Calculated properties

Calculations on gaseous GaF2Br (name: bromodifluorogallium) with binary-encounter-Bethe (BEB) theory on G0W0 levels//ωB97X-D3(BJ) (remark: not checked against measurements) yield an E(σ_max) for electron-impact ionization of 92 eV. Calculations on gaseous TeH(hmds) (name: (bis(trimethylsilyl)amido)hydridotellurium) with binary-encounter-Bethe (BEB) theory on G0W0 levels//ωB97X-D3(BJ) (remark: not checked against measurements) yield an E(σ_max) for electron-impact ionization of 66 eV. Calculations on gaseous Sn(OH) (name: hydroxotin) with binary-encounter-Bethe (BEB) theory on G0W0 levels//ωB97X-D3(BJ) (remark: not checked against measurements) yield an E(σ_max) for electron-impact ionization of 60 eV. With binary-encounter-Bethe (BEB) theory on G0W0 levels//ωB97X-D3(BJ), we obtain for gaseous Ga(NEt2) (name: (diethylamido)gallium) (remark: not checked against measurements) an E(σ_max) for electron-impact ionization of 72 eV.